Calculated properties

r²SCAN gives Gd₂Rh₃Al (R3̄m, #166) an elastic constant C13 of 97.32 GPa, an elastic constant C33 of 237.9 GPa, an elastic constant C44 of 27.69 GPa, a largest spin moment on one atom of 7.070 μB, a Poisson's ratio (Hill average) of 0.339 and a longitudinal speed of sound in a polycrystal of 4.455 km/s. HSE gives TaPd (P4/nmm, #129) an elastic constant C13 of 174.4 GPa, an elastic constant C33 of 292.8 GPa, an elastic constant C44 of 127.6 GPa and a Poisson's ratio (Hill average) of 0.322. r²SCAN predicts that ordered Ge₀.₂Si₀.₈C (P3m1, #156) has an elastic constant C13 of 52.35 GPa, an elastic constant C33 of 550.8 GPa, an elastic constant C44 of 164.7 GPa, a Poisson's ratio (Hill average) of 0.161, a Vickers hardness (empirical estimate) of 29.10 GPa and a longitudinal speed of sound in a polycrystal of 11.17 km/s. GGA-PBEsol gives InAl4N4As (I-4) an elastic constant C13 of 119.7 GPa, an elastic constant C33 of 227.7 GPa, an elastic constant C44 of 112.5 GPa, a Poisson's ratio (Hill average) of 0.282, a Vickers hardness (empirical estimate) of 11.51 GPa and a longitudinal speed of sound in a polycrystal of 7.529 km/s.